With r2SCAN ΔSCF, we obtain for an In atom (neighbours O at 2.06, 2.10, 2.14, 2.17 and 2.50 Å; nearest metal In at 3.15 Å; 2.62 Å from the defect) at interstitial H (charge +1; as a hydroxyl; nearest metals Zn at 2.4 Å, In at 2.6 Å, In at 2.7 Å, In at 3.0 Å and In at 3.1 Å) in a-In-Zn-O (cation ratio In:Zn = 5:1) (remark: not checked against measurements; a learned potential made the glass; without the cell's charged background, about 0.2 eV higher per unit of positive charge) a core-level In 3d binding-energy shift (relative to its element's mean in the defect-free film) of 0.20 eV.
Calculations on the gas-phase dissociative electron attachment e⁻ + MnCp(CO)(PF3) → MnCp(CO)⁻ + PF3 with PBE0-D3(BJ)//ωB97X-D3(BJ) (remark: not checked against measurements; a ground state's spin is unsure) yield a thermochemical threshold energy at 0 K of 0.27 eV.
With r2SCAN meta-GGA, we obtain for oxygen-doped AlAs (F-43m) with a dopant concentration of 3.4×10²⁰ atoms/cm³ (1.56% of the arsenic replaced) (periodic doping, neutral charge state, lattice vectors held at pristine r2SCAN values, 3m symmetry at the dopant) (remark: not checked against measurements) a mean nearest-neighbor distance of O of 2.252 Å, a shortest nearest-neighbor distance of O of 1.912 Å, a longest nearest-neighbor distance of O of 3.272 Å, a displacement of O from the lattice site of 0.71 Å, a magnetic moment per dopant of 1 μB and a mean nearest-neighbor distance of the replaced atom in the undoped host of 2.459 Å.
Calculations on a Si dangling bond (backed by two Si and one Ge, a centre of the Pb family) with N in place of the Si near the interface of SiO2 on Si0.5Ge0.5(001) strained to Si (0.9 Å into the Si0.5Ge0.5 from interface 1) with HISS (remark: one site in one model; shallow levels aren't counted) yield a stable charge across the gap of Si0.5Ge0.5 of 0.00 e.
With r2SCAN meta-GGA, we obtain for an ordered alloy with O on 1 of 8 N sites in AlN (P6₃mc, no. 186) (wurtzite, charge-neutral Al₈N₇O supercell, space group P1, uniaxial tension along [0001], other stresses relaxed) (remark: the cell distorts with no load, and only one orientation of that was followed; a metastable form, as the cell has a lower one with no load) a magnetic moment (per 16-atom cell, at 0% tensile strain) of 0.98 μB, a magnetic moment (per 16-atom cell, at 1% tensile strain) of 0.98 μB, a magnetic moment (per 16-atom cell, at 2.5% tensile strain) of 0.97 μB, a magnetic moment (per 16-atom cell, at 5% tensile strain) of 0.96 μB, a magnetic moment (per 16-atom cell, at 7.5% tensile strain) of 0.95 μB and a magnetic moment (per 16-atom cell, at 10% tensile strain) of 0.93 μB.
With r2SCAN with a full core hole, we obtain for an O atom (neighbours Ga at 1.83 Å (which has 4 O), Ga at 1.92 Å (4 O), Ga at 2.15 Å (5 O)) in amorphous In-Ga-Zn oxide (In:Ga:Zn = 1:4:1) (defect-free, quenched sample 2, 1 eV broadening, energy scale calibrated to ZnO's measured peak) (remark: such values missed their lab check; a learned potential made the glass) an onset of the O K-edge absorption (where the cross-section reaches 0.25 Mb) of 532.45 eV, a centroid of the O K-edge absorption (over 528 to 548 eV) of 538.47 eV, a peak energy of the O K-edge absorption (1st of 4 peaks) of 534.3 eV, a peak energy of the O K-edge absorption (2nd of 4 peaks) of 536.1 eV, a peak energy of the O K-edge absorption (3rd of 4 peaks) of 539.7 eV and a peak energy of the O K-edge absorption (4th of 4 peaks) of 542.9 eV.
With harmonic transition-state theory on rev-vdW-DF2, we obtain for H transfer from the CH₃CH(CH₂)CH₃ ligand of adsorbed Ru(CH₃CH(CH₂)CH₃)Cl(CO)₃ to the Al/Ru-terminated RuAl(110) surface, giving Ru(CH₃C(CH₂)CH₃)Cl(CO)₃* + H* (remark: this method missed its lab check on barriers; a ligand is bound by another atom than usual) a log10 of the forward rate constant in s⁻¹ (200 °C) of 1.7, a log10 of the forward rate constant in s⁻¹ (300 °C) of 3.6, a log10 of the forward rate constant in s⁻¹ (400 °C) of 5.0 and a log10 of the backward rate constant in s⁻¹ (300 °C, per site at unit coverages) of -2.2.
With rev-vdW-DF2, we obtain for Ti(CH3)Cl3 adsorbed on Al-terminated γ-TiAl(110) precovered with 8.8 H per nm² (1.37 nm² cell) (remark: this method missed its lab check on clean surfaces) an adsorption energy (negative if bound) of -2.42 eV and a change in adsorption energy from the clean surface (positive if weaker) of -0.06 eV.
Calculations on La_Ga in Ga₃AlP₄ (P4̄3m, no. 215) (ordered alloy, chemical potentials referenced to the elemental phases) with HSE06 hybrid DFT (remark: a hybrid suits this metal reservoir poorly; not checked against measurements) yield a formation energy with Fermi level in mid gap of 0.40 eV, a most stable charge with Fermi level in mid gap of 0.00 e and a formation energy with Fermi level at valence band top (charge 0) of 0.40 eV.
With harmonic transition-state theory on r2SCAN+rVV10//rev-vdW-DF2, we obtain for the reaction MoO2I2* → MoO2I* + I* on Mo(321) precovered with 12.6 NH per nm² (1.11 nm² cell) (remark: the same calculation in rev-vdW-DF2 missed its lab check on clean surfaces' barriers; it may split as it lands; may be too fast, as any rise to the separated fragments isn't counted) a log10 of the forward rate constant in s⁻¹ (200 °C) of 7.4, a log10 of the forward rate constant in s⁻¹ (300 °C) of 8.3 and a log10 of the forward rate constant in s⁻¹ (400 °C) of 9.0.
With r2SCAN ΔSCF, we obtain for an O atom (neighbours Ga at 1.83 Å (which has 4 O), In at 2.08 Å (5 O), In at 2.20 Å (6 O)) in a-In-Ga-O (cation ratio In:Ga = 1:2) (no defects, quench #3) (remark: not checked against measurements; a learned potential made the glass) a core-level O 1s binding-energy shift (relative to its element's mean in the defect-free film) of -0.54 eV.
Calculations on polar orthorhombic (Pca21) ZrO2 with Ce on 12.5% of the cation sites (clamped to the polar phase's (111) plane at 0% biaxial strain, in its own lowest orientation, one quasi-random Zr28Ce4O64 cell) with r2SCAN meta-GGA (remark: not checked against measurements) yield a shortest edge of the pseudocubic cell of 5.127 Å, a middle edge of the pseudocubic cell of 5.160 Å and a longest edge of the pseudocubic cell of 5.320 Å.
With r2SCAN+rVV10 on rev-vdW-DF2 geometries, we obtain for an ordered monolayer of the alcohol C8H18O (R-OH → RO* + ½ H2, R = octyl) on clean aluminum (111) surface (4.15 molecules/nm², 2 per cell) (remark: not checked against measurements; a thicker slab binds a little more weakly) a reaction energy per molecule (from the uncoated surface and the gas, negative if favourable) of -1.65 eV.
Calculations on atomic hydrogen adsorbed on ZrAl₃(110) (D0_23 structure, Al termination) (A = 1.47 nm²) with rev-vdW-DF2 yield a work function (0.7 per nm²) of 4.20 eV, a mean Bader charge per adsorbate (0.7 per nm²) of -0.83 e, a work function (4.1 per nm²) of 4.01 eV, a mean Bader charge per adsorbate (4.1 per nm²) of -0.80 e, a work function (6.1 per nm²) of 4.14 eV and a mean Bader charge per adsorbate (6.1 per nm²) of -0.80 e.
With DD-PBE0 on HSE06 geometries, we obtain for the Y_Zr-Hᵢ associate in monoclinic ZrO₂ (charge +1, spin 1/2, about C1 symmetry, nucleus: Zr with 7 O at 2.08 to 2.19 Å, 2.08 Å from the atom with the most spin) (remark: a lower, rearranged state exists; the isotropic part is numerically unsure by about 3 MHz; the isotropic part lacks core polarization) an isotropic ⁹¹Zr hyperfine coupling a of 11.4 MHz.
Calculations on a surface Zn atom (bonded to 3 O and 2 F; 1.4 Å below the adsorbate-free surface's top heavy atom) beside intact adsorbed aniline on fluorinated w-ZnO(101̄0), 11.9 F nm⁻² (coverage = 0.75/nm2) with HSE06 ΔSCF on r2SCAN+rVV10 geometries (remark: its lab check passed, but had no case like this; the surface is metastable, as it has a lower form; its calibration, in a metal, may not carry over; a bond of the surface opens) yield a core-level Zn 2p3/2 binding energy (from the vacuum level of the adsorbate-free surface, calibrated to one measured line) of 1028.29 eV.
Calculations on rhenium diffusion via vacancies in CuAl₂ (I4/mcm, no. 140) (substitutional on the Al site, paired with V_Al) with optB86b-vdW on r2SCAN geometries (remark: the same calculation in r2SCAN missed its lab check) yield an activation energy of diffusion at a fixed vacancy concentration of 0.97 eV.
Calculations on the vapor-phase ligand metathesis of Ni(CH₂CHCH₂)₂ with SiCl(CH₃)₃ giving Ni(CH₂CHCH₂)Cl and Si(CH₂CHCH₂)(CH₃)₃ with ωB97M-V//ωB97X-D3(BJ) yield a Eckart tunneling factor at the highest transition state (100 °C) of 1, a Eckart tunneling factor at the highest transition state (200 °C) of 1, a Eckart tunneling factor at the highest transition state (300 °C) of 1 and a Eckart tunneling factor at the highest transition state (400 °C) of 1.
Calculations on an O atom (neighbours Zn at 1.98 Å (which has 4 O), Ga at 2.00 Å (5 O), Zn at 2.05 Å (4 O), In at 2.28 Å (6 O)) in amorphous 2:1:3 indium-gallium-zinc oxide (pristine, quenched model 6, 1 eV broadening, energies calibrated against the measured ZnO peak) with LAK with a full core hole on r2SCAN geometries (remark: not checked against measurements; a learned potential made the glass) yield a peak cross-section of the O K-edge absorption (1st of 4 peaks) of 1.19 Mb, a peak cross-section of the O K-edge absorption (2nd of 4 peaks) of 1.19 Mb, a peak cross-section of the O K-edge absorption (3rd of 4 peaks) of 0.60 Mb and a peak cross-section of the O K-edge absorption (4th of 4 peaks) of 0.47 Mb.
With DD-r2SCAN, we obtain for Irᵢ in zinc-blende GaAs (ground-state configuration in each charge state) (remark: the spin is unsure) a lowest principal value of the elastic dipole (positive if it expands the crystal) (charge +1, Fermi level at the valence band top) of 4.9 eV, a middle principal value of the elastic dipole (positive if it expands the crystal) (charge +1, Fermi level at the valence band top) of 7.3 eV and a highest principal value of the elastic dipole (positive if it expands the crystal) (charge +1, Fermi level at the valence band top) of 15.5 eV.
Calculations on perovskite SrZrO₃ with 2 substitutional In_Zr and 1 V_O in 8 formula units (lowest-energy configuration found, zero stress, space group Pm, pseudocubic axes a ≤ b ≤ c, single-domain response at 0 K and constant strain) with r2SCAN+rVV10 with PBEsol's Born charges and ε∞ (remark: this method missed its lab check) yield a mean static permittivity of 27.4, a static permittivity along a of 30.7, a static permittivity along b of 25.8 and a static permittivity along c of 25.7.
Calculations on an N atom (bonded to 3 Si at 1.69 to 2.08 Å; 2.3 Å from the defect's centre; 3.1 Å into the amorphous Si3N4 from the interface at the N face (000-1) of GaN) at interstitial H (charge -1; 1.0 Å into the amorphous Si3N4 from the interface at the N face (000-1) of GaN) in a stack of GaN/Si₃N₄ heterostructure formed on the polar surfaces of GaN with HSE06 ΔSCF (remark: atoms' shifts narrowly missed their lab check; one small model of the interface; includes this model's interface dipole) yield a core-level N 1s binding-energy shift (relative to the mean line inside the GaN without the defect) of -1.09 eV.
With r2SCAN meta-GGA, we obtain for O trapped at a vacancy of V in V₂N (P3̄1m, no. 162) (vacancy creation plus O insertion beside 5 V and 2 N, H₂O dissociating to supply O and give off H₂, removed V at the pure element's chemical potential) (remark: not checked against measurements) a solution energy (without zero-point energy) of 1.77 eV and a solution energy (with zero-point energy) of 1.57 eV.
With r2SCAN on r2SCAN+rVV10 geometries, we obtain for a C atom (in a molecule with no bond to the surface; bonded to H and 2 C; one of 5 alike) of intact adsorbed SiPh(OMe)3 on hydroxylated α-Al2O3(0001), with 15.3 bridging OH per nm² (coverage 0.73 per nm²) a Bader charge of C (ground state) of -0.04 e, a Bader charge of C (with the core hole, counting its charge) of -1.22 e, an adsorbate's gain of Bader electrons with the core hole (which overstates the charge transfer) of 0.08 and a range of the initial-state C 1s shifts over the like atoms (highest less lowest) of 0.09 eV.